Calculated properties

Crystal, Space group, System, Functional, Remark, Result, experimental value
BaRh2Zn, No. 166, "(11-20) face, film thickness 6.6 Å", HSEsol, -, N(E) within ~0.2 eV of EF 0.322 states/eV per atom, -
Cu5Sc4Zr, No. 123, "(110) face, film thickness 9.0 Å", DFT (r2SCAN), -, WF 3.62 eV, -
C5NbSi4, No. 119, "B atom occupying a C lattice site (site 2 of 3), 1/25 substitution", DFT (r2SCAN), -, substitution energy 1.38 eV, -
GePd3RuSi3, No. 6, -, PET-MAD-S 1.6 (machine-learned potential), -, V/N 14.7 Å3/atom, -
BaCaZn, P4/mmm, "(110) surface, 10.9 Å film", DFT-PBEsol, -, WF 2.64 eV, -
AgCu4Ni, No. 164, "(10-10) face, film thickness 9.0 Å", DFT (r2SCAN), -, total magnetic moment per atom 0.09 μB per atom, -
BaCuScSe3, No. 11, -, DFT (LDA), doubtful: it includes the strain energy of another functional's geometry, E_f -1.57 eV per atom, -
GeS2 (germanium disulfide), No. 137, -, TPSS, -, calculated largest eigenvalue gap in the neighborhood of the Fermi level 1.387 eV; calculated HOMO-LUMO gap 1.387 eV, GeS2 (phase not stated): band gap 3.4 eV
Cd6O5S, No. 146, -, DFT-PBEsol, -, calculated VBM–CBM gap 0.00 eV, -
Cl6Li2Te, No. 162, "two-dimensional (2D) nanosheet, 3-layer slab", r2SCAN+D3(BJ)-ATM, -, cleavage energy Ecl 0.16 J m⁻², -
MoS8SnW2, No. 187, "As atom occupying a S lattice site (site 2 of 4), 1/24 substitution", vdW-DF3-opt2, doubtful: it includes the strain energy of another functional's geometry, substitution energy 1.89 eV, -
CaCrLa2O6, No. 148, "Cl atom occupying an O lattice site, 1/18 substitution", DFT (r2SCAN), "doubtful: the cells may differ in a second way, such as a distortion that only some of them made, so their differences needn't come from the stated change", N(E) within ~0.4 eV of EF 0.173 states/eV per atom, -